## Si(100)-(2×1), with one Cl on each dimer atom, one impact of a neutral 25 eV Ar atom, incident along the normal, aimed at a point 0.1 Å from the highest Si atom, on a line that passes 0.75 Å from Cl 1.9 Å above the top and 0.10 Å from Si at the top, slab at 0 K, depths below the host's highest atom, negative above it
r2SCAN molecular dynamics results
remark: one trajectory, not a mean
projectile d_NN (t = 1.2 fs): 3.65 Å
projectile d_NN (t = 7.1 fs): 3.02 Å
projectile d_NN (t = 13 fs): 2.40 Å
projectile d_NN (t = 19.3 fs): 1.87 Å
projectile d_NN (t = 23.8 fs): 1.69 Å
projectile d_NN (t = 29.6 fs): 1.89 Å